First-principles data

## (001)-oriented ZnSnO3 surface in #12, d_slab = 17.4 Å
DFT-LDA results
surface energy: 0.9 J/m²

## (100)-oriented LaAuAl3 surface in #107, d_slab = 4.4 Å
DFT (PBEsol) results
remark: doubtful: it includes the strain energy of another functional's geometry
surface energy: 1.4 J/m²

## (101)-oriented ThCr2Si2-type BaRu2As2 surface, d_slab = 4.0 Å
DFT (r2SCAN) results
remark: doubtful: it includes the strain energy of another functional's geometry
surface energy: 1.3 J/m²

## (001)-oriented Fe2Mn surface in #139, d_slab = 10.6 Å
DFT (r2SCAN) results
remark: doubtful: it includes the strain energy of another functional's geometry
surface energy: 1.9 J/m²

## (100)-oriented CdMnTe2 surface in #31, d_slab = 9.2 Å
PET-OMat-S (machine-learned potential) results
remark: not the ground state
surface energy: 0.2 J/m²

## InBP2 in R3m, (11-20) surface, 9.1 Å film
revPBE results
remark: doubtful: it includes the strain energy of another functional's geometry
surface energy: -0.1 J/m²

## LaCuOSe in P4/nmm, (100) surface, 8.0 Å film
DFT (PBE) results
remark: doubtful: it includes the strain energy of another functional's geometry
surface energy: 0.6 J/m²

## (100)-oriented ferroelectric orthorhombic HfO2 surface, d_slab = 10.4 Å
MACE-MPA-0+D3(BJ) (machine-learned potential) results
remark: doubtful: a label or description may not fit the structure that was computed
surface energy: 1.5 J/m²

## (11-20)-oriented ordered Ga0.8Al0.2Sb surface in #160, d_slab = 6.6 Å
PET-OMat-S+D3(BJ) (machine-learned potential) results
surface energy: 0.7 J/m²

## (100)-oriented FeSbAs surface in #31, d_slab = 7.6 Å
DFT (PBEsol) results
remark: doubtful: it includes the strain energy of another functional's geometry
surface energy: 1.4 J/m²

## NiSi in Pmmn, (010) surface, 11.4 Å film
DFT-LDA results
remark: doubtful: it includes the strain energy of another functional's geometry
surface energy: 2.0 J/m²

## (100)-oriented PtPdGeSi surface in #31, d_slab = 7.2 Å
PET-MAD-S 1.6 (machine-learned potential) results
surface energy: 1.4 J/m²

## (010)-oriented ordered In0.5Al0.5P0.5As0.5 surface in #6, d_slab = 14.3 Å
DFT (PBE) results
remark: doubtful: it includes the strain energy of another functional's geometry
surface energy: 0.6 J/m²

## (11-20)-oriented ordered Ta0.5Nb0.5C surface in #187, d_slab = 6.0 Å
PET-MAD-S 1.6 (machine-learned potential) results
surface energy: 2.8 J/m²

## (110)-oriented CaF2-type NiSi2 surface, d_slab = 9.6 Å
DFT (PBE) results
surface energy: 1.1 J/m²

## Nb2AsP in Imm2, (010) surface, 5.2 Å film
DFT (PBEsol) results
remark: doubtful: it includes the strain energy of another functional's geometry
surface energy: 2.7 J/m²

## MnCoB2 in Pmn21, (100) surface, 6.0 Å film
SevenNet-0 (machine-learned potential) results
surface energy: 2.6 J/m²

## (11-20)-oriented ordered ZnS0.8Se0.2 surface in #160, d_slab = 7.8 Å
PET-MAD-S 1.6 (machine-learned potential) results
surface energy: 0.5 J/m²

## (110)-oriented RuAl2Co surface in #225, d_slab = 4.1 Å
DFT (PBEsol) results
surface energy: 2.6 J/m²

## (001)-oriented AgCu2Sn surface in #63, d_slab = 6.6 Å
DFT (r2SCAN) results
surface energy: 0.9 J/m²

## (10-10)-oriented wurtzite HgTe surface in #186, d_slab = 12.0 Å
revPBE results
remark: doubtful: it includes the strain energy of another functional's geometry
surface energy: 0.0 J/m²

## (110)-oriented LiSn surface in #10, d_slab = 8.1 Å
SevenNet-l3i5 (machine-learned potential) results
surface energy: 0.3 J/m²

## (100)-oriented Ba3Al2Si2 surface in #71, d_slab = 6.4 Å
DFT (PBE) results
remark: doubtful: it includes the strain energy of another functional's geometry
surface energy: 0.7 J/m²

## (001)-oriented B1 RbF surface, d_slab = 14.4 Å
DFT (PBE) results
surface energy: 0.1 J/m²

## Cd4ZnS3Se2 in Imm2, (100) surface, 6.2 Å film
DFT (r2SCAN) results
remark: doubtful: it includes the strain energy of another functional's geometry
surface energy: 0.4 J/m²

## (110)-oriented chalcopyrite BeSnAs2 surface, d_slab = 4.0 Å
PBEsol+D3(BJ) results
remark: doubtful: it includes the strain energy of another functional's geometry
surface energy: 1.0 J/m²

## MgAg2 in C2/m, (110) surface, 11.9 Å film
DFT (PBE) results
surface energy: 0.9 J/m²

## Ba2AlSb in Amm2, (010) surface, 5.2 Å film
PET-OMat-S (machine-learned potential) results
surface energy: 0.4 J/m²

## (11-20)-oriented MnFeNi surface in #156, d_slab = 3.6 Å
DFT (PBEsol) results
remark: doubtful
surface energy: 3.2 J/m²

## (010)-oriented ordered In0.5Ga0.5N surface in #26, d_slab = 5.9 Å
DFT (PBE) results
surface energy: 1.3 J/m²

## (11-20)-oriented ordered In0.5Ga0.5P0.5Sb0.5 surface in #160, d_slab = 4.2 Å
DFT-LDA results
remark: doubtful: it includes the strain energy of another functional's geometry
surface energy: 0.6 J/m²

## (001)-oriented AuSb2 surface in #205, d_slab = 10.0 Å
r2SCAN+rVV10 results
remark: doubtful: it includes the strain energy of another functional's geometry
surface energy: 0.5 J/m²